LDA gives CaCu$_2$O$_4$ (I4$_1$/a, No. 88) (-4.5% biaxial strain in the (001) plane) a theoretical electronic band gap of 0.56 eV. PBE+D3(BJ) predicts that VSeS (P$\bar{6}$m2, No. 187) has a density of states within about 0.4 eV of the Fermi energy of 0.494 states/eV per atom, a DOS spin polarization near E$_F$ of -12.90 % and a maximum site-projected spin moment of 0.766 μ_B.